We ran r2SCAN on PdAuBi3 (P21/m) and found that its G-modulus is 13 GPa and its modulus of elasticity is 35 GPa.